Simulation summary

Calculations on the reaction Ru(Me-amd)2(CO)2* → Ru(CH3NC(CH3)NCH2)(Me-amd)(CO)2* + H* on Ru(10-15) precovered with 5.9 O per nm² (1.69 nm² cell, Me-amd: N,N'-dimethylacetamidinate) with r2SCAN+rVV10//rev-vdW-DF2 (remark: the same calculation in rev-vdW-DF2 missed its lab check on clean surfaces' barriers; the layer rearranges into a higher form than its reference, and a lower one may exist; the search may have missed a lower arrangement of the layer; it binds differently on the clean surface) yield a TS energy shift, covered minus clean surface, gas-referenced of 2.21 eV. Calculations on the reaction Ir(EtCp)(chd)* → Ir(cyclo[C(CHCH3)CHCHCHCH])(chd)* + H* on Ir(211) precovered with 7.7 NH per nm² (1.82 nm² cell, chd: 1,3-cyclohexadiene) with RPBE//rev-vdW-DF2 (remark: it binds differently on the clean surface; the clean surface's value is doubtful) yield a TS energy shift, covered minus clean surface, gas-referenced of 4.74 eV. Calculations on the reaction chd* → cyclo[CH2CHCHCHCHCH]* + H* on Mo(110) precovered with 1.1 PhMe per nm² (1.75 nm² cell, chd: 1,3-cyclohexadiene) with optB88-vdW//rev-vdW-DF2 (remark: the same calculation in rev-vdW-DF2 missed its lab check on clean surfaces' barriers; the clean surface's cell may differ in width) yield a TS energy shift, covered minus clean surface, gas-referenced of 0.06 eV. With optB88-vdW//rev-vdW-DF2, we obtain for the reaction Ru(Me-amd)2(CO)2* → Ru(Me-amd)(CO)2* + Me-amd* on Al-terminated RuAl(100) precovered with 13.6 H per nm² (1.61 nm² cell, Me-amd: N,N'-dimethylacetamidinate) (remark: the same calculation in rev-vdW-DF2 missed its lab check on clean surfaces' barriers; the barrier may be far too high, as the path may not begin at the reactant's lowest pose; the clean surface was searched harder than the layer; DFT didn't follow the whole path; the clean surface's value is doubtful; it binds differently on the clean surface) a TS energy shift, covered minus clean surface, gas-referenced of -1.18 eV. With r2SCAN+rVV10//rev-vdW-DF2, we obtain for the reaction Ni(CH2CHCH2)(Cp)* → Ni(CH2CCH2)(Cp)* + H* on Si-terminated NiSi2(111) precovered with 5.2 I per nm² (slab area 1.15 × 10⁻¹⁴ cm² per cell) (remark: the same calculation in rev-vdW-DF2 missed its lab check on clean surfaces' barriers; it binds differently on the clean surface; the clean surface's value is doubtful) a TS energy shift, covered minus clean surface, gas-referenced of 0.71 eV. Calculations on the reaction HCOOH* → HCO* + OH* on Rh(111) precovered with 1.9 (MeCp) per nm² (slab area 1.57 × 10⁻¹⁴ cm² per cell) with rev-vdW-DF2 (remark: this method missed its lab check on clean surfaces' barriers; the clean surface's cell may differ in width) yield a TS energy shift, covered minus clean surface, gas-referenced of -0.06 eV. With optB88-vdW//rev-vdW-DF2, we obtain for CoH(PF3)4* → Co(PF3)4* + H* on Co/Si-terminated CoSi(100) with 2.6 preadsorbed PF3 per nm² (slab area 1.56 × 10⁻¹⁴ cm² per cell) (remark: the same calculation in rev-vdW-DF2 missed its lab check on clean surfaces' barriers; the clean surface's value is doubtful) a TS energy shift, covered minus clean surface, gas-referenced of 0.19 eV. With optB88-vdW//rev-vdW-DF2, we obtain for the reaction Si2Cl6* → 2 SiCl3* on Si-terminated CoSi2(111) precovered with 0.7 iPr-dad per nm² (1.49 nm² cell, iPr-dad: 1,4-diisopropyl-1,4-diazabutadiene) (remark: the same calculation in rev-vdW-DF2 missed its lab check on clean surfaces' barriers; only an estimate, as no saddle converged; the clean surface's cell may differ in width; the clean surface's value is doubtful) a TS energy shift, covered minus clean surface, gas-referenced of -0.67 eV. Calculations on SiH3Cl* dissociation to SiH3* + Cl* over Si-precovered, Si-terminated NbSi2(10-12) (13.7 adatoms/nm²) (slab area 1.53 × 10⁻¹⁴ cm² per cell) with r2SCAN+rVV10//rev-vdW-DF2 (remark: the same calculation in rev-vdW-DF2 missed its lab check on clean surfaces' barriers; the layer has a lower arrangement that the search missed; it binds differently on the clean surface) yield a TS energy shift, covered minus clean surface, gas-referenced of 1.10 eV. Calculations on the reaction AlH(CH3)2* → AlH(CH3)* + CH3* on Al-terminated Al3Ti(110) precovered with 6.4 I per nm² (1.4 nm² cell) with optB88-vdW//rev-vdW-DF2 (remark: the same calculation in rev-vdW-DF2 missed its lab check on clean surfaces' barriers; the layer has a lower arrangement that the search missed; the surface itself rearranges; counts from the reactant's rearranged layer; it binds differently on the clean surface; the clean surface's value is doubtful) yield a TS energy shift, covered minus clean surface, gas-referenced of 0.97 eV.